1. O interstitial near the amorphous Al2O3/amorphous InGaZnO4 interface, 0.5 Å into the amorphous InGaZnO4 from interface 1, bonded to 1 O at charge +2, bonded to 2 Ga + 1 Zn at charge -2: HISS (remark: one site in one model; includes a wider rearrangement of the stack; the defect moves or rebonds away from this site; not converged with the cell's size; the same calculation in HSE06 missed its lab check) E(0/-2) − E_V, with E_V of amorphous InGaZnO4 2.09 eV
2. vacant O site with 2 additional H near the a-SiO2/a-InGaZnO4 interface (model #2), 1.7 Å into the amorphous SiO2 from interface 1: r²SCAN (remark: one site in one model; the passivant doesn't stay bonded at the defect; includes a wider rearrangement of the stack; an unsure charge correction; its depth differs with its charge; the same calculation in HSE06 missed its lab check) E(+4/0) − E_V, with E_V of amorphous InGaZnO4 1.50 eV